gas-phase silyl group transfer between TaF5 and Si2Cl6 producing Ta(SiCl3)F4 and SiCl3F was studied in ωB97M-V//ωB97X-D3(BJ), where its quantum tunnelling correction factor at 100 °C from the Eckart model for the highest transition state equals 1, its quantum tunnelling correction factor at 200 °C from the Eckart model for the highest transition state equals 1, its quantum tunnelling correction factor at 300 °C from the Eckart model for the highest transition state equals 1 and its quantum tunnelling correction factor at 400 °C from the Eckart model for the highest transition state equals 1. Within r2SCAN+rVV10//rev-vdW-DF2, the reaction MoF5* + SiH3* → MoF4* + SiH3F* on Si-terminated hexagonal MoSi2(10-11) (remark: the same calculation in rev-vdW-DF2 missed its lab check; the surface itself rearranges; the barrier may be too low, as DFT didn't follow the whole path) is found to have a reaction barrier referenced to the separately adsorbed reactants of 1.24 eV. P21/c Hf0.5Zr0.5O2 with 9.38% of the cations replaced by Zn, charge-balanced by O vacancies at 4.69% site concentration (fully relaxed, single Zr15Hf14Zn3O61 SQS) was studied in r2SCAN+rVV10, where its O effective coordination number equals 3.4 and its mean O bond length equals 2.120 Å. The removal of one surface atom as SiI(g) on Si(111), with one H on each top Si atom, after replacing 5.2 H per nm² by I (1.15 nm² cell) was studied in rev-vdW-DF2//r2SCAN+rVV10 (remark: not checked against measurements; an upper bound), where its energy of removal at the most favourable site found, using surface ligands where any are needed equals 5.57 eV. silicon–hydrogen bond hydrolysis in SiH2F-H by liquid water (neat H₂O, associative path, 3 added explicit H₂O) was studied in ωB97M-V/C-PCM//B3LYP-D4 (remark: this method missed its lab check), where its ΔG of the reactant complex vs. separated reactants (25 °C) equals 27.3 kJ mol⁻¹, its Gibbs energy change from the separated reactants to the first intermediate (adduct) at 25 °C equals 16.8 kJ mol⁻¹, its free energy of intermediate 2 (an adduct) with respect to the isolated reactants at 25 °C equals 73.9 kJ mol⁻¹, its Gibbs energy of the third transition state relative to the separated reactants (Si-H breaks and H transfer, 25 °C) equals 78.8 kJ/mol and its Gibbs free energy of the product complex relative to the separated reactants at 25 °C equals -73.5 kJ mol⁻¹. Bi replacing Se (Bi_{Se}) in 2H-WSe2 was studied in DD-RSH-CAM, where its closest bismuth–tungsten distance, charge state 0 equals 2.83 Å and its off-center displacement of Bi (charge state 0) equals 0.41 Å. An inhibitor layer of butylsilane (bound by SiH3(nBu) → SiC4H11* + ½ H2) on bare TiN(100) slab (1.78 nm² surface unit cell) was studied in optB88-vdW//r2SCAN+rVV10 (remark: r2SCAN+rVV10 missed its lab check on layers' densities and losses; its electronic state is in doubt), where its differential adsorption reaction energy per molecule, 2.2 → 3.4 molecules/nm² (negative = exothermic) equals -0.28 eV, its differential adsorption reaction energy per molecule, 3.4 → 3.9 molecules/nm² (negative = exothermic) equals -0.43 eV, its differential adsorption reaction energy per molecule, 3.9 → 4.5 molecules/nm² (negative = exothermic) equals -0.39 eV and its differential adsorption reaction energy per molecule, 4.5 → 5 molecules/nm² (negative = exothermic) equals -0.64 eV. the CH3CH2CH2CH3–NiSi(010) adsorption system (nickel/silicon surface termination, Miller indices in the b < a < c setting) was studied in r2SCAN+rVV10//rev-vdW-DF2 (remark: the same calculation in rev-vdW-DF2 missed its lab check on binding energies), where its ΔG_ads (harmonic approximation, 200 °C, 10 Pa) equals 0.67 eV, its ΔG_ads (harmonic approximation, 300 °C, 10 Pa) equals 0.89 eV and its ΔG_ads (harmonic approximation, 400 °C, 10 Pa) equals 1.11 eV. Within ωB97M-V//ωB97X-D3(BJ), gaseous IrO3 (name: iridium trioxide) is found to have an O 2p character of the vertically ionized orbital of 60 %, an Ir 5d character of the vertically ionized orbital of 39 % and an RMS radius of the vertically ionized orbital of 1.4 Å. Ta(NH3)Br3(ads) → Ta(NH2)Br3(ads) + H(ads) on ε-TaN(10-11) (N termination) was studied in harmonic transition-state theory on optB88-vdW//rev-vdW-DF2 (remark: the same calculation in rev-vdW-DF2 missed its lab check on barriers), where its base-10 logarithm of the forward reaction rate constant in s⁻¹ at 200 °C equals 3.7, its base-10 logarithm of the forward reaction rate constant in s⁻¹ at 300 °C equals 5.2, its base-10 logarithm of the forward reaction rate constant in s⁻¹ at 400 °C equals 6.3 and its base-10 logarithm of the per-site reverse rate constant in s⁻¹ at 300 °C and unit coverages equals -5.7. Within ωB97X-D3(BJ), gaseous CoCp2⁻ (triplet, anion of: bis(cyclopentadienyl)cobalt) is found to have an E_ZPE of 4.468 eV. the aqueous cleavage of the Ge-O bond of GeH2(SiH3)-OH (a cluster model of SiGe) by OH⁻ (1 M etchant, 3 more waters treated explicitly, associative channel) was studied in ωB97M-V/SMD//B3LYP-D4 (remark: this method missed its lab check), where its electronic energy of the pre-reaction complex with respect to the separated reactants equals -44.5 kJ mol⁻¹, its electronic energy of the first transition structure (Ge–O formation accompanied by H transfer) measured from the reactants at infinite separation equals -19.9 kJ mol⁻¹, its electronic energy change on forming the intermediate adduct from the isolated reactants equals -38.7 kJ mol⁻¹, its electronic energy of TS2 (Ge-O bond cleavage and H transfer) relative to the separated reactants equals -19.2 kJ mol⁻¹ and its product complex (PC) electronic energy relative to infinitely separated reactants equals -43.9 kJ mol⁻¹.